DFT results

At the r²SCAN+U level, PdCr2O6 in Pnnm shows an average Bader volume per Pd atom of 10.7 Å³, an average Bader volume per Cr atom of 6.9 Å³ and an average Bader volume per O atom of 11.3 Å³. At the r²SCAN+rVV10 level, AcCr4Se8 in R-3m shows an average Bader volume per Cr atom of 10.5 Å³, an average Bader volume per Ac atom of 26.8 Å³ and an average Bader volume per Se atom of 31.8 Å³. At the r2SCAN meta-GGA level, FeNi6Rh2 in C2/m shows an average Bader volume per Fe atom of 9.9 Å³, an average Bader volume per Ni atom of 10.8 Å³ and an average Bader volume per Rh atom of 14.7 Å³. At the r²SCAN+U level, CrHfF6 in I4/mmm shows an average Bader volume per Cr atom of 10.5 Å³, an average Bader volume per Hf atom of 9.8 Å³ and an average Bader volume per F atom of 16.7 Å³. According to r²SCAN+rVV10, Er2GeI2 in P-3m1 has an average Bader volume per Er atom of 16.8 Å³, an average Bader volume per Ge atom of 33.3 Å³ and an average Bader volume per I atom of 45.3 Å³. According to r2SCAN meta-GGA, Y3Zr in P-6m2 has an average Bader volume per Y atom of 28.3 Å³ and an average Bader volume per Zr atom of 37.0 Å³. At the r2SCAN meta-GGA level, Ba2RhIrIn4 in Amm2 shows an average Bader volume per Ba atom of 27.5 Å³, an average Bader volume per Rh atom of 24.5 Å³, an average Bader volume per Ir atom of 27.5 Å³ and an average Bader volume per In atom of 25.8 Å³. According to r2SCAN meta-GGA, Zr5Co4Ni in P4/mmm has an average Bader volume per Zr atom of 14.5 Å³, an average Bader volume per Co atom of 18.5 Å³ and an average Bader volume per Ni atom of 18.4 Å³. At the r2SCAN meta-GGA level, Au2SbTe in R3m shows an average Bader volume per Au atom of 21.9 Å³, an average Bader volume per Sb atom of 23.9 Å³ and an average Bader volume per Te atom of 27.9 Å³. According to r2SCAN meta-GGA, ScNi2P2 in I4/mmm has an average Bader volume per Sc atom of 10.5 Å³, an average Bader volume per Ni atom of 11.2 Å³ and an average Bader volume per P atom of 15.8 Å³. At the r2SCAN meta-GGA level, Fe4Ni3 in P-1 shows an average Bader volume per Fe atom of 10.9 Å³ and an average Bader volume per Ni atom of 11.8 Å³. According to r2SCAN meta-GGA, Sr2Pt4Ge3Bi in P-4m2 has an average Bader volume per Sr atom of 18.1 Å³, an average Bader volume per Pt atom of 25.1 Å³, an average Bader volume per Ge atom of 17.2 Å³ and an average Bader volume per Bi atom of 23.3 Å³. According to r2SCAN meta-GGA, BaCaAl4O8 in Imm2 has an average Bader volume per Ba atom of 24.3 Å³, an average Bader volume per Ca atom of 12.1 Å³, an average Bader volume per Al atom of 3.5 Å³ and an average Bader volume per O atom of 16.7 Å³. At the r²SCAN+U level, Ruddlesden–Popper potassium tetrafluoronickelate shows an average Bader volume per K atom of 18.8 Å³, an average Bader volume per Ni atom of 8.5 Å³ and an average Bader volume per F atom of 14.5 Å³. According to r2SCAN meta-GGA, Ra4AcIr3O12 in C2/m has an average Bader volume per Ra atom of 26.9 Å³, an average Bader volume per Ac atom of 20.3 Å³, an average Bader volume per Ir atom of 11.5 Å³ and an average Bader volume per O atom of 13.5 Å³. At the r²SCAN+rVV10 level, NiMn2Te6 in P-31m shows an average Bader volume per Ni atom of 12.4 Å³, an average Bader volume per Mn atom of 12.4 Å³ and an average Bader volume per Te atom of 31.8 Å³.